We ran HSE06 + transition-state theory with a kT/h prefactor on a C dangling bond (three Si back bonds) near the interface of SiO2 with the polar faces of 4H-SiC (0.8 Å into the 4H-SiC from interface 2, the C face, (000-1), of 4H-SiC against SiO2, total charge +1, reaction: C-F → bare C + F in a nearby bond) (remark: one path at one site in one model; a doubtful saddle; an unconfirmed saddle; not checked against measurements) and found that its log₁₀(kr / s⁻¹) at 125 °C is 6.0 and its log₁₀(kr / s⁻¹) at 400 °C is 9.0.